Computed values

P21/c Hf$_{0.5}$Zr$_{0.5}$O$_2$ with 6.25% of the cations replaced by Si, in-plane cell vectors of the polar phase's (111) plane scaled by +1% biaxial strain, own orientation of lowest energy, one special quasi-random Hf$_{15}$Zr$_{15}$Si$_2$O$_{64}$ cell by r2SCAN+rVV10 (remark: the monoclinic phase is strongly distorted) -> Z*(Si), mean 4.13 e, Z*(Hf), mean 5.23 e, Z*(Zr), mean 5.31 e, Z*(O), mean -2.60 e
P21/c ZrO$_2$ with 3.12% of the cations replaced by Si, zero external stress, random alloy modelled by one Zr$_{31}$SiO$_{64}$ SQS by r2SCAN+rVV10 -> Z*(Si), mean 4.33 e, Z*(Zr), mean 5.28 e, Z*(O), mean -2.62 e
tetragonal (P42/nmc) HfO2 with Si on 6.25% of the cation sites, with the dopants filling adjacent cation planes in turn, normal to the polar phase's b axis, stress-free, Hf30Si2O64 cell by r2SCAN+rVV10 -> Z*(Si), mean 3.72 e, Z*(Hf), mean 5.26 e, Z*(O), mean -2.58 e
O-deficient Si-doped monoclinic ZrO$_2$ (P21/c), 3.12% of cations replaced by Si and 1.56% of O sites vacant without charge compensation, zero external stress, random alloy modelled by one Zr$_{31}$SiO$_{63}$ SQS by r2SCAN+rVV10 -> Z*(Si), mean 4.28 e, Z*(Zr), mean 5.22 e, Z*(O), mean -2.64 e
P21/c ZrO$_2$ with 6.25% of the cations replaced by Si, in-plane cell vectors of the polar phase's (111) plane scaled by -1% biaxial strain, own orientation of lowest energy, one special quasi-random Zr$_{30}$Si$_2$O$_{64}$ cell by r2SCAN+rVV10 (remark: the monoclinic phase is strongly distorted) -> Z*(Si), mean 3.96 e, Z*(Zr), mean 5.33 e, Z*(O), mean -2.62 e
(Si, Sn)-codoped t-ZrO$_2$ (P42/nmc) with dopants on 6.25% and 6.25% of cation sites, respectively, zero external stress, random alloy modelled by one Zr$_{28}$Si$_2$Sn$_2$O$_{64}$ SQS by r2SCAN+rVV10 (remark: the tetragonal cell is distorted, and is tetragonal only on average; the cell is held, and may deform if free) -> Z*(Si), mean 3.88 e, Z*(Zr), mean 5.38 e, Z*(Sn), mean 4.57 e, Z*(O), mean -2.62 e
tetragonal HfO$_2$ (P42/nmc) with cation sites 6.25% occupied by Si and O sites 3.12% vacant, uncompensated, zero external stress, random alloy modelled by one Hf$_{30}$Si$_2$O$_{62}$ SQS by r2SCAN+rVV10 (remark: the tetragonal cell is distorted, and is tetragonal only on average; the cell is held, and may deform if free) -> Z*(Si), mean 3.92 e, Z*(Hf), mean 5.12 e, Z*(O), mean -2.60 e
monoclinic (P21/c) HfO2 with Si on 12.5% of the cation sites, with the dopants clustered on neighbouring sites, stress-free, Hf28Si4O64 cell by r2SCAN+rVV10 (remark: the monoclinic phase is strongly distorted) -> Z*(Si), mean 4.17 e, Z*(Hf), mean 5.09 e, Z*(O), mean -2.49 e